clean (100)-oriented TiN surface, reaction [C2H5O]* + HfCl4 → Cl* + [C2H5O]HfCl3 at a full inhibitor layer of ethanol (bound by EtOH → C2H5O* + ½ H2; 6.7 per nm²), less one molecule per cell,, 1.78 nm² cell, gas at 10 Pa by transition-state theory on optB88-vdW//r²SCAN+rVV10 (remark: not checked against measurements; from a constrained structure, not a true saddle; the constraint may raise the top; the products lie above the transition state; with estimated vibrations) → log10 k$_{fwd}$ (k$_{fwd}$ in s⁻¹, adsorbed reactant) at 250 °C 7.0
clean Mo(110) surface, reaction [C4H9S]* + Mo(MeCp)(CO)2(NO) → [C4H9S]Mo(MeCp)(CO)(NO)* + CO (Mo(MeCp)(CO)2(NO) = dicarbonyl(methylcyclopentadienyl)(nitrosyl)molybdenum) at a full inhibitor layer of butanethiol (bound by BuSH → C4H9S* + ½ H2; 5.9 per nm²), less one molecule per cell,, 1.54 nm² cell, gas at 10 Pa by transition-state theory on optB88-vdW//r²SCAN+rVV10 (remark: not checked against measurements; from a constrained structure, not a true saddle; the top may be a constrained point on the way into the layer; with estimated vibrations) → log10 k$_{fwd}$ (k$_{fwd}$ in s⁻¹, adsorbed reactant) at 250 °C -9.8
amorphous MoO$_{3}$ with 4.1 OH/nm² (model of the native oxide on Mo), reaction [C2H5O]* + Ru(tmm)(CO)3 → [C2H5O]Ru(tmm)(CO)2* + CO (Ru(tmm)(CO)3 = tricarbonyl(trimethylenemethane)ruthenium) at a full inhibitor layer of ethanol (bound by EtOH + OH* → C2H5O* + H2O; 3.4 per nm²), less one molecule per cell,, 1.46 nm² cell, gas at 10 Pa by transition-state theory on rev-vdW-DF2//r²SCAN+rVV10 (remark: not checked against measurements; from a constrained structure, not a true saddle; one patch of a glass that a learned potential made; with estimated vibrations) → log10 k$_{fwd}$ (k$_{fwd}$ in s⁻¹, adsorbed reactant) at 250 °C -4.6
a-HfO$_{2}$ with a surface OH coverage of 6.7 per nm², reaction Hf(NMe2)4 → HfC8H24N4(H)* (in which the surface's O-H bond parts, with what it took from the surface in brackets; Hf(NMe2)4 = tetrakis(dimethylamido)hafnium) at a full inhibitor layer of dichlorodimethylsilane (bound by SiMe2Cl2 + H* → SiC2H6Cl* + HCl; 3.3 per nm²), less one molecule per cell,, 1.19 nm² cell, gas at 10 Pa by transition-state theory on optB88-vdW//r²SCAN+rVV10 (remark: not checked against measurements; one patch of a glass that a learned potential made; with estimated vibrations) → log10 k$_{fwd}$ (k$_{fwd}$ in s⁻¹, adsorbed reactant) at 250 °C 1.9
clean Ru(0001) surface, reaction imidazole → N2C3H3* + H* (by N-H scission), 1.01 nm² cell, gas at 10 Pa by transition-state theory on optB88-vdW//r²SCAN+rVV10 (remark: r2SCAN+rVV10 missed its lab check on sticking probabilities; with estimated vibrations) → log10 k$_{fwd}$ (k$_{fwd}$ in s⁻¹, adsorbed reactant) at 250 °C 7.3
dried amorphous SiO2, with strained, exposed Si and 1.4 free OH per nm², reaction HfCl4 → HfCl3* + Cl*, 1.45 nm² cell, gas at 10 Pa by transition-state theory on rev-vdW-DF2//r²SCAN+rVV10 (remark: this method missed its lab check on sticking probabilities; one patch of a glass that a learned potential made; other bonds change too; the slab has a lower form; with estimated vibrations) → log10 k$_{fwd}$ (k$_{fwd}$ in s⁻¹, adsorbed reactant) at 250 °C 3.2
a-Al$_{2}$O$_{3}$ with a surface OH coverage of 7.2 per nm², reaction O-H* + MoCl5 → O-MoCl4* + HCl at a full inhibitor layer of benzoic acid (bound by PhCOOH + OH* → C7H5O2* + H2O; 4.5 per nm²), 1.11 nm² cell, gas at 10 Pa by transition-state theory on rev-vdW-DF2//r²SCAN+rVV10 (remark: not checked against measurements; from a constrained structure, not a true saddle; one patch of a glass that a learned potential made; the slab has a lower form; with estimated vibrations) → log10 k$_{fwd}$ (k$_{fwd}$ in s⁻¹, adsorbed reactant) at 400 °C -25.6
amorphous WO$_{3}$ with an OH density of 4.1 nm⁻², as a model of native W oxide, reaction [C2H5O]* + MoCl5 → Cl* + [C2H5O]MoCl4 at a full inhibitor layer of ethanol (bound by EtOH + OH* → C2H5O* + H2O; 3.4 per nm²), 1.46 nm² cell, gas at 10 Pa by transition-state theory on rev-vdW-DF2//r²SCAN+rVV10 (remark: not checked against measurements; a higher saddle may lie on the way; an unconfirmed saddle; one patch of a glass that a learned potential made; with estimated vibrations) → log10 k$_{fwd}$ (k$_{fwd}$ in s⁻¹, adsorbed reactant) at 400 °C -0.7
NH$_{2}$/H-terminated Si(100)-(2×1) (one of each per dimer, all NH$_{2}$ on the same side of the dimer row), reaction Ru(tmm)(CO)3 → Ru(tmm)(CO)2* + CO (Ru(tmm)(CO)3 = tricarbonyl(trimethylenemethane)ruthenium) at a full inhibitor layer of butanethiol (bound by BuSH + NH2* → C4H9S* + NH3; 3.4 per nm²), 1.18 nm² cell, gas at 10 Pa by transition-state theory on HSE06-D3(BJ)//r²SCAN+rVV10 (remark: not checked against measurements; a higher saddle may lie on the way; with estimated vibrations) → log10 k$_{fwd}$ (k$_{fwd}$ in s⁻¹, adsorbed reactant) at 250 °C -9.4
clean Cu(111) surface, reaction [C4H9S]* + Ru(dmpd)2 → dmpd* + [C4H9S]Ru(dmpd) (Ru(dmpd)2 = bis(2,4-dimethylpentadienyl)ruthenium) at a full inhibitor layer of butanethiol (bound by BuSH → C4H9S* + ½ H2; 6.1 per nm²), less one molecule per cell,, 1.48 nm² cell, gas at 10 Pa by transition-state theory on rev-vdW-DF2//r²SCAN+rVV10 (remark: not checked against measurements; an inhibitor lifts off the surface, over an unknown barrier; from a constrained structure, not a true saddle; with estimated vibrations) → log10 k$_{fwd}$ (k$_{fwd}$ in s⁻¹, adsorbed reactant) at 250 °C -31.6
amorphous Si$_{3}$N$_{4}$ with 4.3 NH$_{2}$ and 4.3 NH per 100 Å² of surface, reaction [C9H21NO3Si]H* + Hf(NMe2)4 → [C9H21NO3Si]Hf(NMe2)3* + HNMe2 (Hf(NMe2)4 = tetrakis(dimethylamido)hafnium) at a full inhibitor layer of (3-aminopropyl)triethoxysilane (bound by APTES → SiC9H22NO3* + H*; 1.7 per nm²), less one molecule per cell,, 1.16 nm² cell, gas at 10 Pa by transition-state theory on rev-vdW-DF2//r²SCAN+rVV10 (remark: not checked against measurements; its edge-sharing tetrahedra may be unusually reactive; one patch of a glass that a learned potential made; the slab has a lower form; with estimated vibrations) → log10 k$_{fwd}$ (k$_{fwd}$ in s⁻¹, adsorbed reactant) at 250 °C -0.9
clean W(110) surface, reaction HfCp(NMe2)3 → Hf(C5H5)(NMe2)2* + NMe2* (HfCp(NMe2)3 = (cyclopentadienyl)tris(dimethylamido)hafnium) at a full inhibitor layer of butyltrihydroxysilane (bound by Si(nBu)(OH)3 → SiC4H11O3* + ½ H2; 5.4 per nm²), less one molecule per cell,, 1.48 nm² cell, gas at 10 Pa by transition-state theory on rev-vdW-DF2//r²SCAN+rVV10 (remark: not checked against measurements; from a constrained structure, not a true saddle; the reference layer relaxed to a lower form; with estimated vibrations) → log10 k$_{fwd}$ (k$_{fwd}$ in s⁻¹, adsorbed reactant) at 250 °C -78.2
wurtzite CoO(0001) with 5.7 bridging OH per nm² (a model of native cobalt oxide), reaction C3H9Si* + H2O → C3H10OSi + H* at a full inhibitor layer of (dimethylamino)trimethylsilane (bound by SiMe3(NMe2) + H* → SiC3H9* + C2H7N; 2.8 per nm²), 1.40 nm² cell, gas at 10 Pa by transition-state theory on HSE06-D3(BJ)//r²SCAN+rVV10 (remark: r2SCAN+rVV10 missed its lab check on layers' densities and losses; a higher saddle may lie on the way; a lower path may exist; includes a rearrangement of the surface; the saddle covers only part of the step; with estimated vibrations) → log10 k$_{fwd}$ (k$_{fwd}$ in s⁻¹, adsorbed reactant) at 250 °C -0.9